First-principles data

* CuAu-type In$_{0.5}$Ga$_{0.5}$As, S-on-As substitution next to an In monovacancy (S$_{As}$–V$_{In}$), In and Ga in alternate (001) planes (the real alloy is mostly random), charge -2, atom: As with 2 Ga at 2.45 Å and 1 In at 2.61 Å, 2.2 Å from the defect: HSE06 ΔSCF on r2SCAN geometries (remark: such values missed their lab check; one k-point can split like atoms by about 0.3 eV) ΔE$_{B}$(As 3d) relative to the perfect crystal -0.96 eV
* GaAs, Be-on-Ga substitution next to the H interstitial (Be$_{Ga}$–H$_{i}$), charge 0, atom: As with 1 Be at 2.23 Å and 3 Ga at 2.45 Å, 2.2 Å from the defect: HSE06 ΔSCF on r2SCAN geometries (remark: such values missed their lab check; one k-point can split like atoms by about 0.3 eV) ΔE$_{B}$(As 3d) relative to the perfect crystal -0.14 eV
* Al$_{2}$O$_{3}$/In$_{0.5}$Ga$_{0.5}$As(110), As atom (bonded to 1 Si at 2.42 Å, 1 Ga at 2.49 Å and 1 In at 2.67 Å; bonded to the added Si; 0.6 Å into the In0.5Ga0.5As from the interface) at a Ga dangling bond (backed by three As) with Si in place of the Ga (charge +1; spin moment 1 μB; 1.0 Å into the In0.5Ga0.5As from the interface) in a stack: HSE06 ΔSCF (remark: atoms' shifts narrowly missed their lab check; one small model of the interface; the alloy is an ordered stand-in; the mean of any spin-split line) As 3d chemical shift relative to the same atom in the absence of the defect 0.67 eV
* GaN, As-on-N substitution next to a Be-on-Ga substitution (As$_{N}$–Be$_{Ga}$), charge +1, atom: As with 1 Be at 2.21 Å, 1 N at 2.22 Å and 3 Ga at 2.30 to 2.50 Å, part of the defect: r2SCAN ΔSCF (remark: such values missed their lab check) As 3d binding energy minus that of arsenic substituting for gallium in charge state +2 -3.59 eV, initial-state term of ΔE$_{B}$(As 3d) (reference: As on the Ga site, defect charge +2) -3.33 eV, final-state contribution to the As 3d core-level shift relative to As on the Ga site in charge state +2 -0.26 eV
* zinc-blende AlAs (F-43m), Sc on Al's site, charge 0, atom: As with 3 Al at 2.44 to 2.45 Å and 1 Sc at 2.60 Å, 2.6 Å from the defect: HSE06 ΔSCF on r2SCAN geometries (remark: such values missed their lab check; one k-point can split like atoms by about 0.3 eV) ΔE$_{B}$(As 3d) relative to the perfect crystal -0.22 eV